{"compound": "fluorite SiO2", "method": "SCAN", "remark": "doubtful: it includes the strain energy of another functional's geometry", "E − E(C2221) [meV per atom]": 1283}